Calculated properties

With PBEsol on HSE06 geometries, we obtain for the point defect Sc(C) in C (space group Fd-3m) (charge 0, spin 1/2, about Cs symmetry, nucleus: C with 3 C at 1.46 to 1.51 Å and 1 Sc at 1.86 Å, with the most spin, mean of 2 alike) a carbon-13 contact hyperfine coupling of 23.6 MHz, a ¹³C anisotropic hyperfine parameter b (A∥ = a + 2b) of 33.8 MHz and a spin-up minus spin-down electron count in the atom's Voronoi cell of 0.263 electrons.
Calculations on Zn on Al's site next to interstitial Cu in α-Al2O3 (space group R-3c) (charge +1, spin 1/2, about C1 symmetry, nucleus: Cu with 6 O at 1.95 to 2.09 Å, 1 Zn at 2.18 Å and 1 Al at 2.28 Å, part of the defect and with the most spin) with DFT-HSE06 (remark: transition-metal guests' couplings missed their lab check; much of the isotropic part may be the PAW potential's error; the orbital term is left out, and may be large) yield an A_iso(⁶³Cu) of -286 MHz.
With B3LYP-D4/C-PCM, we obtain for Si-Ge bond breaking by F⁻(aq) in SiGe modeled as a Si(GeH3)(OH)F-GeH3 cluster (plus 3 explicit H2O, etchant conc. 1 M, proceeding associatively) (remark: this method missed its lab check; ωB97M-V's barriers for Ge and SiGe are far above those from measured etch rates) a free energy difference at 25 °C between the two points that fix the ωB97M-V barrier (upper minus lower) of 49.9 kJ mol⁻¹.
With optB86b-vdW on r2SCAN geometries, we obtain for vacancy-mediated hafnium diffusion in NbN (space group P-6m2) (substitutional on the Nb site, paired with V_Nb) (remark: not checked against measurements) an Eb(solute–vacancy), with Eb > 0 for attraction of 0.31 eV.
Calculations on V_Ga near the interface of Al2O3 on Ga-terminated GaAs(001) (3.2 Å into the GaAs from interface 1, the upper cation-terminated (001) face of GaAs against Al2O3, at a site bonded to 4 As, Fermi level at the VBM of GaAs, against α-Ga) with HISS (remark: one site in one model; includes a wider rearrangement of the stack; the defect moves or rebonds away from this site; not converged with the cell's size; a hybrid's energy for a metal is a doubtful reference; not checked against measurements) yield an E_f (q = +3) of 0.58 eV, an E_f (q = +2) of 1.06 eV and an E_f (q = +1) of 1.42 eV.
Calculations on NO adsorbed on Al-terminated NiAl(100) with rev-vdW-DF2 yield a change in zero-point energy upon adsorption of 0.04 eV, a Bader net charge Q_ads of -2.46 e, an adsorption-induced work function change at a coverage of one adsorbate per 1.0 nm² of 0.21 eV and a top harmonic vibrational frequency of the adsorbed species of 563 cm⁻¹.
With DFT-r2SCAN, we obtain for Y,W-codoped polar orthorhombic ZrO2 (Pca2₁) with 6.25% Y and 3.12% W on the cation sites (σ = 0, Zr29Y2WO64 SQS (one configuration), homogeneous P reversal through P4_2/nmc) (remark: the same calculation in r2SCAN+rVV10 missed its lab check; real films switch at far lower fields) a homogeneous-switching coercive field from the path's steepest slope, forward of 7.9 MV/cm and a theoretical intrinsic coercivity from the steepest slope of the polarization-reversal path, backward of 7.4 MV/cm.
With PBE0-D3(BJ)/SMD//B3LYP-D4, we obtain for the cleavage of the Si–Ge bond by aqueous HF2⁻ in the Si(OH)2F-GeH3 cluster model of SiGe (plus 3 explicit H2O, etchant conc. 1 M, proceeding associatively) (remark: this method missed its lab check; the change with temperature is unreliable; ωB97M-V's barriers for Ge and SiGe are far above those from measured etch rates) a log10(k_Eyring/s⁻¹) per bond at 80 °C with 1 mol/L etchant of 4.5.
With r2SCAN on HSE06 geometries, we obtain for the Ge(Al)–Ca(Al) complex in AlN (charge +1, spin 1/2, about C1 symmetry, nucleus: Ca with 5 N at 2.17 to 2.90 Å, part of the defect, 2.21 Å from the atom with the most spin) (remark: the isotropic part lacks core polarization) a ⁴³Ca Fermi contact coupling of -11.3 MHz and an anisotropic ⁴³Ca hyperfine constant b (A∥ = a + 2b) of -8.44 MHz.
Calculations on a Zn atom (bonded to 4 O; 3.38 Å from the defect) at interstitial H (charge -1; as H on metal; nearest metals Ga at 1.6 Å, Zn at 2.9 Å, Zn at 3.1 Å, Ga at 3.2 Å and Zn at 3.4 Å) in amorphous oxide of Ga and Zn in the atomic ratio 1:2 with DFT-r2SCAN (remark: not checked against measurements; a learned potential made the glass; usually not the lowest form at this charge; without the cell's charged background, about 0.2 eV higher per unit of positive charge; with the core hole its sign may differ) yield an initial-state Zn 1s binding energy relative to the average for zinc in the defect-free film of -0.32 eV and a Zn 1s binding energy shift without final-state effects, relative to the same atom in the absence of the defect of 0.03 eV.
Calculations on an O atom (neighbours In at 2.10 Å (which has 5 O), In at 2.15 Å (3 O), In at 2.20 Å (6 O); 3.15 Å from the defect) at an O vacancy (charge 0; the missing O was bonded to 3 In; nearest metals In at 1.6 Å, In at 2.0 Å, In at 2.4 Å, Zn at 3.1 Å and In at 3.5 Å) in amorphous oxide of In and Zn in the atomic ratio 2:1 (1 eV broadening, energies calibrated against the measured ZnO peak) with r2SCAN with half a core hole (remark: such values missed their lab check; a learned potential made the glass) yield an O K-edge absorption onset at a cross section of 0.25 Mb of 530.63 eV, a centre of gravity of the oxygen K-edge X-ray absorption spectrum over 528–548 eV of 537.90 eV, a position of the 1st of 2 absorption peaks at the O K edge of 532.5 eV and an energy position of oxygen K-edge XANES peak 2 of 2 of 537.8 eV.
With binary-encounter-Bethe (BEB) theory on G0W0 levels//ωB97X-D3(BJ), we obtain for gaseous Zn(MeCp)2 (name: bis(methylcyclopentadienyl)zinc) (remark: not checked against measurements) an electron-impact TICS at 50 eV of 30.8 Å², an electron-impact TICS at 70 eV of 32.6 Å², an electron-impact TICS at 100 eV of 31.8 Å², an electron-impact TICS at 200 eV of 25.7 Å², an electron-impact TICS at 500 eV of 15.5 Å² and an electron-impact TICS at 1000 eV of 9.55 Å².
Calculations on a shorted capacitor of monoclinic (P21/c) Hf0.5Zr0.5O2 (001) between RuAl(110) electrodes (8 cation planes thick, ordered alloy, clamped to the polar phase's lattice, twofold axis a along the polar phase's long axis, CsCl-type RuAl strained to fit the film, abrupt single-domain model, at the wider of its two interfaces) with r2SCAN+rVV10 (remark: not checked against measurements) yield a number of contacts from film O to electrode Al, normalized by interface area of 5.0 per nm², a shortest contact distance between film O and electrode Al atoms of 1.81 Å, an average O(film)–Al(electrode) contact distance of 1.87 Å, a number of contacts from film O to electrode Ru, normalized by interface area of 7.6 per nm², a shortest contact distance between film O and electrode Ru atoms of 2.17 Å and an average O(film)–Ru(electrode) contact distance of 2.25 Å.
With r2SCAN+rVV10, we obtain for ruthenium (10-10) surface, bare before adsorption, with 8.7 × 10¹⁴ I atoms/cm² adsorbed (0.92 nm² surface cell) (remark: its electronic state is in doubt; r2SCAN+rVV10's magnetism here may be an artefact) a mean net atomic charge (Bader) of added I with 4 Ru neighbours of 0.00 e and an average I–Ru bond length of added I bonded to 4 Ru of 2.720 Å.
With ωB97M-V/C-PCM//B3LYP-D4, we obtain for the cleavage of the Sc–O bond by aqueous OH⁻ in the ScCl2(H2O)-OSc(OH)2(H2O) cluster model of Sc2O3 (hydrolysis reaction, 3 additional explicit waters, etchant concentration 1 mol/L) (remark: this method missed its lab check; the metal has fewer neighbors than in many solids, so may react far more easily than its film; the metal may hold too few waters; ωB97M-V's barriers on metals are below measured ones; forms with a further bridge, which can be much lower, were left out) a ΔG‡(25 °C, largest rise from reactants or any earlier minimum) of 58.3 kJ mol⁻¹ and a log10(k_Eyring/s⁻¹) per bond at 25 °C with 1 mol/L etchant of 2.6.
With rev-vdW-DF2, we obtain for solid Zn(C9H16NO2)2 (C9H16NO2 has SMILES COCCCN=C(C)C=C(C)[O-]) (molecular crystal, space group P2/c, 2 formula units per primitive cell) (remark: this method missed its lab check on differences between like compounds; melting and decomposition are ignored; this method overstates metal-organics' vapor pressures, on average over tenfold; a very soft mode may overstate the entropy and pressure; this functional's sublimation energies depend on the pseudopotentials) a vapour pressure at 125 °C expressed as log₁₀(p/Pa) of 0.2.